With RPBE//rev-vdW-DF2, we obtain for AlH$_{3}$(N(CH$_{3}$)$_{3}$) on Mo(110) with 14.3 Al nm⁻² preadsorbed (simulation cell of 1.12 nm² in the surface plane) (remark: the same calculation in rev-vdW-DF2 missed its lab check on clean surfaces; an adsorbed state may be short-lived; it may split as it lands) a change in adsorption energy from the clean surface (positive if weaker) of 1.76 eV.
Calculations on COOH adsorbed on Ru(0001) precovered with 2.5 acac per nm² (1.59 nm² cell, acac: acetylacetonate) with rev-vdW-DF2 (remark: this method missed its lab check on clean surfaces; the clean surface's cell may differ in width) yield a change in adsorption energy from the clean surface (positive if weaker) of 0.12 eV.
Calculations on SiH3SiHSiH3 adsorbed on Si-terminated MnP-type RhSi(011) (axes b < a < c) precovered with 4.4 CH2CHCH2 per nm² (simulation cell of 1.58 nm² in the surface plane) with RPBE//rev-vdW-DF2 (remark: the same calculation in rev-vdW-DF2 missed its lab check on clean surfaces; the layer rearranges into a higher form than its reference, and a lower one may exist; a pose with a barely broken bond is lower; an adsorbed state may be short-lived; an adsorbate has partly split) yield a change in adsorption energy from the clean surface (positive if weaker) of 2.86 eV.
Calculations on SiH$_{2}$I$_{2}$ on Co/Si-terminated CoSi(100) with 4.3 preadsorbed PF$_{3}$ per nm² (simulation cell of 1.17 nm² in the surface plane) with r²SCAN+rVV10//rev-vdW-DF2 (remark: the same calculation in rev-vdW-DF2 missed its lab check on clean surfaces; an adsorbate has partly split; an adsorbed state may be short-lived; it may split as it lands; the slab's lower magnetic state isn't used; it binds differently on the clean surface) yield a change in adsorption energy from the clean surface (positive if weaker) of 1.68 eV.
With optB88-vdW//rev-vdW-DF2, we obtain for Ti(CH3CH(CH3)O)4 adsorbed on Si-terminated C54-TiSi2(111) precovered with 7.7 CH3 per nm² (simulation cell of 1.82 nm² in the surface plane) (remark: the same calculation in rev-vdW-DF2 missed its lab check on clean surfaces; the surface itself rearranges; an adsorbed state may be short-lived; the clean surface was searched harder than the layer; it binds differently on the clean surface) a change in adsorption energy from the clean surface (positive if weaker) of 1.01 eV.
Calculations on a Si$_{3}$H$_{8}$ adsorbate on Si-terminated Mo$_{3}$Si(110) bearing 8.9 Cl atoms nm⁻² (simulation cell of 1.35 nm² in the surface plane) with RPBE//rev-vdW-DF2 (remark: the same calculation in rev-vdW-DF2 missed its lab check on clean surfaces; it may split as it lands; it binds differently on the clean surface) yield a change in adsorption energy from the clean surface (positive if weaker) of 1.12 eV.
With r²SCAN+rVV10//rev-vdW-DF2, we obtain for a SiCl$_{4}$ adsorbate on Si-terminated CoSi$_{2}$(111) bearing 5.4 Co atoms nm⁻² (simulation cell of 1.12 nm² in the surface plane) (remark: the same calculation in rev-vdW-DF2 missed its lab check on clean surfaces; may include the slab's own magnetism; it binds differently on the clean surface) a change in adsorption energy from the clean surface (positive if weaker) of -0.55 eV.
Calculations on adsorbed SiHCl$_{2}$ on tetragonal MoSi$_{2}$(112) (Si termination, 5.6 I/nm² preadsorbed) (simulation cell of 1.24 nm² in the surface plane) with r²SCAN+rVV10//rev-vdW-DF2 (remark: the same calculation in rev-vdW-DF2 missed its lab check on clean surfaces; the surface itself rearranges; the layer rearranges into a higher form than its reference, and a lower one may exist; an adsorbed state may be short-lived; the search may have missed a lower arrangement of the layer) yield a change in adsorption energy from the clean surface (positive if weaker) of 1.08 eV.
With rev-vdW-DF2, we obtain for CO$_{2}$ on the Si-terminated (112) surface of tetragonal WSi$_{2}$ bearing 9.6 CO species per nm² (simulation cell of 1.24 nm² in the surface plane) (remark: this method missed its lab check on clean surfaces; the surface itself rearranges; the layer rearranges into a lower form than its reference; an adsorbed state may be short-lived; the layer has a lower arrangement that the search missed; the search may have missed a lower arrangement of the layer; may include a further rebuilding of the surface; the layer is metastable; it binds differently on the clean surface) a change in adsorption energy from the clean surface (positive if weaker) of 1.61 eV.
Calculations on Al(C2H5)3 adsorbed on Al-terminated RuAl(100) precovered with 2.5 Me-amd per nm² (1.61 nm² cell, Me-amd: N,N'-dimethylacetamidinate) with r²SCAN+rVV10//rev-vdW-DF2 (remark: the same calculation in rev-vdW-DF2 missed its lab check on clean surfaces; the clean surface's cell may differ in width) yield a change in adsorption energy from the clean surface (positive if weaker) of 0.61 eV.
With RPBE//rev-vdW-DF2, we obtain for TaCl5 adsorbed on Al-terminated Al3Ta(110) precovered with 7.2 Cl per nm² (1.4 nm² cell) (remark: the same calculation in rev-vdW-DF2 missed its lab check on clean surfaces; the surface itself rearranges; the layer rearranges into a lower form than its reference; may include a further rebuilding of the surface; it binds differently on the clean surface) a change in adsorption energy from the clean surface (positive if weaker) of 1.23 eV.
With r²SCAN+rVV10//rev-vdW-DF2, we obtain for CH$_{3}$CH$_{2}$I on acac-precovered Ir(111) (3.1 acac/nm²) (1.61 nm² cell, acac: acetylacetonate) (remark: the same calculation in rev-vdW-DF2 missed its lab check on clean surfaces; the layer has a lower arrangement that the search missed; the search may have missed a lower arrangement of the layer; the clean surface's cell may differ in width; it binds differently on the clean surface) a change in adsorption energy from the clean surface (positive if weaker) of 1.00 eV.
With RPBE//rev-vdW-DF2, we obtain for Al(CH3CH(CH2)CH3)3 adsorbed on Al/Ni-terminated NiAl(110) precovered with 1.2 iPr-dad per nm² (1.64 nm² cell, iPr-dad: 1,4-diisopropyl-1,4-diazabutadiene) (remark: the same calculation in rev-vdW-DF2 missed its lab check on clean surfaces; an adsorbed state may be short-lived; it binds differently on the clean surface) a change in adsorption energy from the clean surface (positive if weaker) of 0.72 eV.
With r²SCAN+rVV10//rev-vdW-DF2, we obtain for Cu(acac)2 adsorbed on Al-terminated θ-CuAl2(001) precovered with 2.7 C2H5 per nm² (1.83 nm² cell, acac: acetylacetonate) (remark: the same calculation in rev-vdW-DF2 missed its lab check on clean surfaces; the surface itself rearranges; it may split as it lands) a change in adsorption energy from the clean surface (positive if weaker) of 0.00 eV.
Calculations on atomic N on Cp-precovered Rh(111) (1.9 Cp/nm²) (simulation cell of 1.57 nm² in the surface plane) with r²SCAN+rVV10//rev-vdW-DF2 (remark: the same calculation in rev-vdW-DF2 missed its lab check on clean surfaces; the slab's lower magnetic state isn't used; the clean surface's cell may differ in width) yield a change in adsorption energy from the clean surface (positive if weaker) of 0.04 eV.
With rev-vdW-DF2, we obtain for CH$_{3}$ on Al/Sc-terminated Al$_{3}$Sc(111) with preadsorbed acac (2.5 nm⁻²) (2.03 nm² cell, acac: acetylacetonate) (remark: this method missed its lab check on clean surfaces; the clean surface's cell may differ in width) a change in adsorption energy from the clean surface (positive if weaker) of 0.22 eV.